DFT (r2SCAN) predicts that BaRh2B2N [I4/mmm] has an average volume of barium atoms by Bader partitioning of 20.4 Å³, an average volume of rhodium atoms by Bader partitioning of 17.0 Å³, an average volume of boron atoms by Bader partitioning of 5.9 Å³ and an average volume of nitrogen atoms by Bader partitioning of 13.5 Å³.